BaSrAg4 [Immm], on the lattice of BaSrCu4 / PET-OMat-S (machine-learned potential) / wavenumber of the lowest-lying optical phonon at the Brillouin zone centre (negative if imaginary) -28.85 1/cm
Sr2ZnPAs [P21/m, No. 11] / PBEsol / volume per atom 26.9 Å3/atom
HfPt2Au intermetallic [P4/mmm, No. 123] / optB88-vdW / volume per atom 17.2 Å3/atom
CaLa2InS [P4/mmm] / HSE06 (remark: without LO-TO splitting) / highest phonon wavenumber at q = 0 (without LO–TO splitting) 390 1/cm
Sb2AlP2As [P-3m1, No. 164] / PET-OMat-S (machine-learned potential) / heat of formation 0.00 eV/atom
Li3HF2 [Immm, No. 71] / r2SCAN / CBM effective mass 0.84 m_e
magnesium mercury selenide MgHg3Se4 [P-43m, No. 215] / HSE06 / calculated energy gap 0.75 eV
titanium gold nickel boride Ti2Au4Ni2B [I4/mmm, No. 139] / HISS / calculated energy gap 0.00 eV
ErMnIr4 intermetallic [F-43m, No. 216], at the lattice parameters of ErMnCo4 / TASK / magnetic moment per atom 1.30 μB/atom
Zr3S3SeTe2 [Cm], +1.5% biaxial strain in the (001) plane / rVV10 (remark: without LO-TO splitting) / highest phonon wavenumber at q = 0 (without LO–TO splitting) 309 1/cm
TiMoPtAl3 intermetallic [Amm2, No. 38] / r2SCAN / D_calc 7.731 g/cc / mean NN distance 2.628 angstrom / lattice parameter a 4.190 angstrom / lattice constant b 3.617 angstrom / c lattice constant 11.90 angstrom / average distance from the Mo site to its 12 nearest neighbors 2.795 angstrom
potassium lithium tin sulfide KLiSnS2 [C2/m, No. 12] / PBEsol+D3 / volume per atom 24.5 Å3/atom